Simulation summary

## F on O's site in amorphous InGaZnO4 (cooled at 270 K/ps), at an O site originally bonded to Ga at 1.82 Å, In at 2.14 Å, In at 2.32 Å
HSE06 (relaxed in HSE06) results
remark: a learned potential made the glass; not checked against measurements; one site in one model
V_O filling energy per ½F₂ (charge 0 vacant, +1 occupied, εF at the CBM, negative if energy is released): -4.05 eV
V_O filling energy per ½F₂ (charge +2 vacant, +1 occupied, εF at the CBM, negative if energy is released): -4.00 eV

## P_W at the (114)[11̄0] symmetric tilt grain boundary in C11b WSi₂, 1 solute atom per 0.82 nm²
RPBE results
remark: not checked against measurements
ΔE_seg for the lowest-energy segregation site, bulk WSi₂ substitutional reference (negative = attractive): -2.10 eV